{"compound": "clean Co(0001)", "system": "F atom (in F4S; bonded to S; F-S 1.62 Å) of reacted SF6 (split into F4S (on Co) and 2 × F (on Co)), coverage 1.19 × 10¹⁴ cm⁻²", "method": "r2SCAN ΔSCF on r2SCAN+rVV10 geometries", "remark": "not checked against measurements; other products may be lower", "chemical shift of the fluorine 1s binding energy relative to fluorine bonded to sulfur in SF6 vapour, corrected by adding the work function of the adsorbate-free surface [eV]": -3.35, "initial-state component of the F 1s binding energy shift with respect to F bound to S in gaseous SF6, vacuum-referenced by adding the adsorbate-free surface's work function [eV]": -0.28, "core-hole screening part of the F 1s CLS relative to F bonded to S in an isolated SF6 molecule, with the pre-adsorption surface work function added to the binding energy [eV]": -3.07}
{"compound": "the reaction H2* + Cl* → HCl* + H* on Al/Ir-terminated IrAl(110)", "method": "harmonic transition-state theory on optB88-vdW//rev-vdW-DF2", "remark": "the same calculation in rev-vdW-DF2 missed its lab check on barriers; only an estimate, as no saddle converged", "200 °C forward rate constant per site at unit coverages, log10(k/s⁻¹)": -4.5, "300 °C forward rate constant per site at unit coverages, log10(k/s⁻¹)": -2.0, "400 °C forward rate constant per site at unit coverages, log10(k/s⁻¹)": -0.3, "log₁₀(k_−1/s⁻¹), reverse step, per site with θ = 1 for each reacting adsorbate, T = 300 °C": 1.6}
{"compound": "the aqueous cleavage of the Si-O bond of Si(C3H7)(OH)2-OSiH3 (a cluster model of a low-k film or a silane's monolayer) by water", "system": "3 further explicit waters, in pure water, associative path", "method": "ωB97M-V/SMD//B3LYP-D4", "remark": "this method missed its lab check", "gas-phase electronic contribution to ΔG‡ at 25 °C [kJ/mol]": 84.8, "implicit-solvent correction to the activation free energy at 25 °C [kJ/mol]": -30.7, "ZPE contribution to ΔG‡ at 25 °C [kJ/mol]": 6.0, "thermal enthalpy correction to ΔG‡ (excluding ZPE) at 25 °C [kJ/mol]": -7.7, "entropic component of the activation free energy (−TΔS, 25 °C) [kJ/mol]": 62.2}
{"compound": "amorphous oxide with a metal composition of In:Ga:Zn = 1:3:2", "system": "O atom (bonded to 1 In, 1 Ga and 1 Zn; 1.65 Å from the defect) at interstitial H (charge +1; as a hydroxyl; nearest metals Ga at 2.4 Å, In at 2.7 Å, In at 2.7 Å, Ga at 3.0 Å and Zn at 3.3 Å)", "method": "r²SCAN", "remark": "not checked against measurements; a learned potential made the glass; without the cell's charged background, about 0.2 eV higher per unit of positive charge; with the core hole its sign may differ", "initial-state O 1s core-level binding energy shift relative to the O average in the defect-free film [eV]": -0.05, "ΔEB(O 1s, initial state) with respect to the same site in the defect-free cell [eV]": 0.61}
{"compound": "the aqueous cleavage of the Ga-N bond of [Ga(OH)3-NH2]⁻ (a cluster model of GaN in an alkali) by HF", "system": "3 further explicit waters, etchant at 1 mol/L, a path on which the metal first binds the new group", "method": "PBE0-D3(BJ)/SMD//B3LYP-D4", "remark": "this method missed its lab check; the metal has fewer neighbors than in many solids, so may react far more easily than its film; the metal may hold too few waters; ωB97M-V's barriers on metals are below measured ones", "Gibbs energy of activation at 25 °C taken as the largest increase from the reactants or any preceding minimum [kJ/mol]": 16.3, "log10 of the reaction rate per bond in 1/s from the Eyring equation at 25 °C with 1 M etchant": 9.9}
{"compound": "Si0.5Ge0.5(100)(2×1) with one F per dimer atom", "system": "etch step F2(g) → F (on a further Si and a further Ge) + F (on its neighbour Ge), with the surface's Si-Ge parted (the first reaction of F2 near the Ge-Ge back bond of (*Ge)2(*SiF)GeF), 1.22 nm² supercell", "method": "r2SCAN+rVV10", "remark": "one random arrangement of the alloy", "zero-point energy correction to the activation barrier, relative to the adsorbed state [eV]": -0.02, "ΔZPE‡ (separated reactants → TS) [eV]": 0.00, "ΔZPE of adsorption before reaction [eV]": 0.02, "zero-point energy correction to the reaction energy, from separated reactants to product [eV]": 0.03}
{"compound": "surface reaction SiIN(CH3)2_ads → SiN(CH3)2_ads + I_ads on C54-type TiSi2(131) terminated by both Si and Ti atoms (axis convention a < b < c)", "method": "harmonic transition-state theory on RPBE//rev-vdW-DF2", "remark": "the barrier may be far too high, as the path may not begin at the reactant's lowest pose; the path may not begin at the reactant's pose; the saddle is mainly another motion than the bond's breaking", "log₁₀(k_−1/s⁻¹), reverse step, per site with θ = 1 for each reacting adsorbate, T = 300 °C": -2.8}
{"compound": "the reaction cyclo[CCH(O)CH2CHCHCH]* + O* → cyclo[CCH(O)CHCHCHCH]* + OH* on Ru(10-11)", "method": "RPBE//rev-vdW-DF2", "remark": "not checked against measurements", "reaction energy at infinite separation of the adsorbed species [eV]": 0.23}
{"compound": "Ni2Si", "space_group": "Pnma", "system": "free-standing 0.35 nm thick (001) film, 6 atomic layers, both faces Ni-terminated and cut 0.64 Å above the next Si layer, 300 K, current along [100]", "method": "PBEsol on rescaled r2SCAN geometries", "remark": "not checked against measurements", "width-normalised ballistic conductance for a chemical potential shift of -0.2 eV [G₀/nm]": 3.42, "width-normalised ballistic conductance for a chemical potential shift of -0.1 eV [G₀/nm]": 3.59, "width-normalised ballistic conductance for a chemical potential shift of +0.1 eV [G₀/nm]": 2.52, "width-normalised ballistic conductance for a chemical potential shift of +0.2 eV [G₀/nm]": 2.42}
{"compound": "h-BN-like AlN with 8.33% La substitution on the cation sublattice, layers constrained to be planar", "system": "εxx = εyy = +1% referred to the wurtzite phase's (0001) plane, one SQS realization, Al44La4N48", "method": "HSE06 on r2SCAN+rVV10 geometries", "remark": "not checked against measurements", "film energy relative to the wurtzite-type film [meV per formula unit]": 377.9}
{"compound": "electron-impact fragmentation of SeH(NH2) gas into the cation Se(NH2)⁺ and the atomic anion H⁻", "method": "B2GP-PLYP-D3(BJ)//ωB97X-D3(BJ)", "remark": "not checked against measurements", "thermochemical onset at 0 K [eV]": 10.75}
{"compound": "a-Si3N4 surface bearing 4.3 NH2 groups and 4.3 NH groups per nm²", "system": "butyl(dimethylamino)dimethylsilane adsorbed, surface cell area 2.33 nm²", "method": "rev-vdW-DF2//r2SCAN+rVV10", "remark": "not checked against measurements; one patch of a glass that a learned potential made; the slab has a lower form", "E_ads of the molecule (negative = bound) [eV]": -0.75}
{"compound": "trimolybdenum silicide (Mo3Si)", "space_group": "Pm-3n, #223", "system": "substitutional aluminum impurity at the silicon site", "method": "PBEsol + defect scattering theory", "remark": "not checked against measurements", "residual resistivity per atomic percent in the dilute limit [μΩ cm per at.%]": 0.548}
{"compound": "aqueous cleavage of the Si-O bond of Si(OH)2-O in the ring Si(OH)2O(Si(OH)2O)3 (a cluster model of SiO2) by acid hydrolysis with H3O⁺", "system": "1 M etchant, 3 more waters treated explicitly, associative channel, distinct from the lowest-lying path found", "method": "ωB97M-V/SMD//B3LYP-D4", "remark": "this method missed its lab check; probably too high, as the hydronium must stay beside the bond", "Gibbs energy of activation at 25 °C taken as the largest increase from the reactants or any preceding minimum [kJ/mol]": 89.0}
{"compound": "clean m-HfO2(-111)", "system": "C atom (in C4F5; bonded to 2 C and F) of reacted hexafluorobutadiene (split into C4F5 (on Hf and O) and F (on Hf)), coverage 0.76 × 10¹⁴ cm⁻²", "method": "HSE06 ΔSCF on r2SCAN+rVV10 geometries", "remark": "not checked against measurements; other products may be lower; less sure, as electrons probably drifted into a level that the hole pulls down", "core-level C 1s binding-energy shift (relative to C bonded to 2 C and F in gaseous C4F6) [eV]": -0.83}
{"compound": "amorphous form of InGaZnO4", "system": "Ga atom (bonded to 4 O; 3.44 Å from the defect) at interstitial H (charge -1; as a hydroxyl; nearest metals Zn at 2.5 Å, Zn at 2.6 Å, In at 2.6 Å, In at 2.8 Å and Ga at 2.9 Å)", "method": "r²SCAN", "remark": "such values missed their lab check; a learned potential made the glass; metals trap two of the electrons, and in HSE06 such forms are almost never as stable as charge +1; includes a lasting rearrangement of the glass", "quadrupole interaction constant C_Q of the ⁷¹Ga nucleus [MHz]": -13.8, "quadrupolar asymmetry": 0.52}
{"compound": "clean W(110)", "system": "reaction Mo(NtBu)2(NMe2)2 → Mo(NtBu)2(NMe2)* + NMe2* (Mo(NtBu)2(NMe2)2 = bis(tert-butylimido)bis(dimethylamido)molybdenum) at a full inhibitor layer of (dimethylamino)trimethylsilane (bound by SiMe3(NMe2) → SiC5H14N* + ½ H2; 2.0 per nm²), surface cell area 1.48 nm²", "method": "rev-vdW-DF2//r2SCAN+rVV10", "remark": "not checked against measurements; a product has no bond to the surface, and might desorb; the inhibitors move aside, over an unknown barrier", "adsorbed-product state energy with respect to the isolated reactants [eV]": 0.43}
{"compound": "Ta(CH3)2 adsorbed on N-terminated ε-TaN(10-11)", "method": "rev-vdW-DF2", "remark": "this method missed its lab check", "formation energy referenced to solid Ta and gas-phase CH4 and H2 [eV]": 0.42}
{"compound": "wurtzite GaN with Mg on 12.5% of the cation sites and Hf on 12.5% of the cation sites", "system": "stress-free, one quasi-random Ga36Mg6Hf6N48 cell, lowest unconstrained path found for polarization reversal in 48 formula units", "method": "PBEsol", "remark": "not checked against measurements", "switching barrier Eb [meV per formula unit]": 83.3}
{"compound": "amorphous In-Ga-Zn oxide (In:Ga:Zn = 5:1:3)", "system": "O atom (bonded to 1 In, 1 Ga and 2 Zn; 3.65 Å from the defect) at an O vacancy (charge +2; the missing O was bonded to 2 In and 2 Zn; nearest metals In at 2.4 Å, Zn at 2.5 Å, Zn at 2.5 Å, In at 2.7 Å and Zn at 3.0 Å)", "method": "r²SCAN", "remark": "not checked against measurements; a learned potential made the glass; without the cell's charged background, about 0.2 eV higher per unit of positive charge; with the core hole its sign may differ", "initial-state O 1s core-level binding energy shift relative to the O average in the defect-free film [eV]": 0.62, "ΔEB(O 1s, initial state) with respect to the same site in the defect-free cell [eV]": 0.12}
{"compound": "the gas-phase reaction RuO4 → RuO3 + O", "method": "a collision-limit estimate on ωB97M(2)//PBE0-D3(BJ) with Lindemann falloff", "remark": "not checked against measurements; the products need a change of spin", "log10(k_max / s⁻¹) at 300 °C in 100 Pa N2, with k_max an upper bound on the rate constant": -20.3}
{"compound": "an extra Ge atom in organosilicate glass (SiCOH) with two methyl groups to three Si", "system": "Fermi level at mid-gap", "method": "PBEsol on r2SCAN geometries", "remark": "not checked against measurements; the glass is a bond-switching model; no lower charge was tried", "lowest-energy charge state [e]": 0.00}
{"compound": "gas-phase dissociative ionization e⁻ + YCl3(NCMe) → YCl2(NCMe) + Cl⁺ + 2 e⁻", "system": "NCMe: acetonitrile", "method": "B2GP-PLYP-D3(BJ)//ωB97X-D3(BJ)", "remark": "not checked against measurements", "thermochemical onset at 0 K [eV]": 18.16}
{"compound": "amorphous oxide with a metal composition of In:Ga:Zn = 3:1:1", "system": "O atom (bonded to 1 In, 1 Ga and 1 Zn; to 2 In and 2 Zn without the defect; 3.49 Å from the defect) at interstitial H (charge -1; as a hydroxyl; nearest metals Zn at 2.5 Å, Ga at 2.5 Å, Zn at 2.5 Å, In at 2.6 Å and In at 2.8 Å)", "method": "LAK on r2SCAN geometries", "remark": "such values missed their lab check; a learned potential made the glass; it may ionize in a larger cell; metals trap two of the electrons, and in HSE06 such forms are almost never as stable as charge +1; includes a lasting rearrangement of the glass", "¹⁷O quadrupole coupling C_Q (eQV_zz/h) [MHz]": 4.18}
{"compound": "interstitial Mo in organosilicate glass (SiCOH), CH3/Si = 1/3", "system": "charge q = +1, EF − E_VBM = Eg/2, mean of the per-cell minimum-energy sites", "method": "HSE06 on r2SCAN geometries", "remark": "not checked against measurements; the glass is a bond-switching model", "E_sol (ref. free Mo atom) [eV]": -1.22}
{"compound": "reaction Rh(cyclo[CH2CH2CHCHCH2CHCHCH])(acac)* → Rh(acac)* + cyclo[CH2CH2CHCHCH2CHCHCH]* on Rh(111)", "system": "acac: acetylacetonate", "method": "harmonic transition-state theory on RPBE//rev-vdW-DF2", "remark": "the path may rise further; only an estimate, as no saddle converged", "base-10 logarithm of the forward reaction rate constant in s⁻¹ at 200 °C": -0.1, "base-10 logarithm of the forward reaction rate constant in s⁻¹ at 300 °C": 2.5, "base-10 logarithm of the forward reaction rate constant in s⁻¹ at 400 °C": 4.4, "log₁₀(k_−1/s⁻¹), reverse step, per site with θ = 1 for each reacting adsorbate, T = 300 °C": 1.6}
{"compound": "Pt(111) with 0.9 F per nm² on its terrace", "system": "etch step *PtF + *F → PtF2(g) (the Pt is an adatom, and takes F from the terrace), 1.07 nm² cell", "method": "rev-vdW-DF2//r2SCAN+rVV10", "remark": "not checked against measurements; its electronic state is in doubt", "ΔE‡ [eV]": 0.23}
{"compound": "isolated Be⁰–Ar⁰ atom pair", "system": "lowest potential curve found, separated-atom asymptote set to zero", "method": "scalar-relativistic PBE0", "remark": "not checked against measurements", "interatomic potential at 0.7 Å [eV]": 98.31, "interatomic potential at 0.8 Å [eV]": 66.75, "interatomic potential at 0.9 Å [eV]": 44.51, "interatomic potential at 1 Å [eV]": 29.28, "interatomic potential at 1.1 Å [eV]": 19.22, "interatomic potential at 1.2 Å [eV]": 12.73}
{"compound": "amorphous indium gallium oxide with an atomic In:Ga ratio of 1:2", "system": "O atom (of a hydroxyl; neighbours Ga at 1.89 Å (which has 5 O), In at 2.22 Å (6 O); H at 0.995 Å; 0.99 Å from the defect) at interstitial H (charge +1; as a hydroxyl; nearest metals Ga at 2.4 Å, Ga at 2.5 Å, In at 2.6 Å, In at 2.9 Å and In at 3.1 Å)", "method": "r²SCAN", "remark": "such values missed their lab check; a learned potential made the glass; the sign means little, as η is near 1", "¹⁷O quadrupole coupling C_Q (eQV_zz/h) [MHz]": 4.71, "quadrupolar asymmetry": 0.89}
{"compound": "interstitial H in amorphous In-Zn oxide (In:Zn = 1:3)", "system": "charge -1, with H bonded to Zn at 1.62 Å, Zn at 1.76 Å, In at 2.20 Å, and 2.49 Å from the nearest O", "method": "r²SCAN", "remark": "a learned potential made the glass; this method's wavenumbers just missed their lab check", "highest hydrogen mode frequency, harmonic [cm-1]": 1718, "Bader charge of the hydrogen atom [e]": -0.47}
{"compound": "Cu on In's site near the interface of amorphous Al2O3 on bixbyite In2O3(001)", "system": "3.7 Å into the bixbyite In2O3 from interface 1", "method": "HSE06", "remark": "one site in one model; this method missed its lab check", "ε(0/-1) above EV of bixbyite In2O3 [eV]": 1.40}
{"compound": "reaction MoCl4(g) + 4 SiH3N(CH3)2(g) → MoSi2(s) + 4 HN(CH3)2(g) + 2 SiCl2(g) + 4 H2(g)", "method": "r2SCAN+rVV10//rev-vdW-DF2", "remark": "this method missed its lab check, putting depositions too far uphill", "reaction energy (electronic) [eV]": 0.20, "Gibbs free energy of reaction at 200 °C and 1 bar partial pressure of each gas [eV]": -2.55, "Gibbs free energy of reaction at 300 °C and 1 bar partial pressure of each gas [eV]": -3.12, "Gibbs free energy of reaction at 400 °C and 1 bar partial pressure of each gas [eV]": -3.69}